Al6 Co1 Cu2 Ni3 in Amm2, orthorhombic, Pb_Al (next to 6 Al, 2 Cu and 6 Ni), 1/12 substitution
functional: DFT (PBEsol)
substitution energy E_sub: 2.72 eV

kagome-staircase Ni3V2O8, Pd_Ni (site 1 of 2), 1/6 substitution
functional: rMS-RPBEl
remark: doubtful: it includes the strain energy of another functional's geometry
substitution energy E_sub: 2.48 eV

KGaPo2 in I4/mcm, Pb substituting for Ga, 1 in 8
functional: HSE06 hybrid DFT
substitution energy E_sub: 0.67 eV

chalcopyrite MgSiP2 in I-42d, tetragonal, Zr_Mg, 1/10 substitution
functional: SOGGA
substitution energy E_sub: 1.30 eV

Cd2SnO4 in Pbam, V substituting for Sn, 1 in 4
functional: r2SCAN meta-GGA
substitution energy E_sub: -1.84 eV

Sr4SiGe3 in Pmm2, Ga substituting for Ge (site 1 of 3), 1 in 12
functional: r2SCAN meta-GGA
substitution energy E_sub: 0.16 eV

Pt1 Si3 Y2 in P6/mmm, hexagonal, Zr_Y (next to 12 Si), 1/8 substitution
functional: optB88-vdW
remark: doubtful: it includes the strain energy of another functional's geometry
substitution energy E_sub: 0.91 eV

Bi1 Br1 Ca1 S2 in C2/m, monoclinic, Cl_S (4-fold site), 1/12 substitution
functional: r2SCAN meta-GGA
substitution energy E_sub: 0.09 eV

C5 Nb2 Ti2 W1 in R3m, rhombohedral, Hf_Nb (site 2 of 2), 1/8 substitution
functional: HSE06 hybrid DFT
substitution energy E_sub: -0.62 eV

tetragonal SrCuO2, Pb_Sr, 1/8 substitution
functional: HSE06 hybrid DFT
substitution energy E_sub: 4.39 eV

Ni6 Si4 Zr1 in P-6m2, hexagonal, Ga_Si (6-fold site), 1/12 substitution
functional: PET-MAD-S 1.6 (machine-learned potential)
substitution energy E_sub: 0.58 eV

Ga5Al2Sb7 in Cm, Ge substituting for Ga (site 5 of 5), 1 in 15
functional: r2SCAN meta-GGA
remark: doubtful: it includes the strain energy of another functional's geometry
substitution energy E_sub: 1.16 eV

In2 Zn1 in Fm-3m, cubic, Sn_In, 1/16 substitution
functional: DFT (PBEsol)
substitution energy E_sub: 0.05 eV

ordered Ge0.125Si0.875 in P2/c, monoclinic, P_Ge, 1/4 substitution
functional: DFT (PBEsol)
substitution energy E_sub: 0.12 eV

wurtzite MgTe, Sr_Mg, 1/24 substitution
functional: r2SCAN meta-GGA
substitution energy E_sub: -1.01 eV

ordered W0.25Mo0.75S0.5Se1.5 in Pm, monoclinic, Ta_Mo (site 2 of 3), 1/6 substitution
functional: rVV10
substitution energy E_sub: -0.22 eV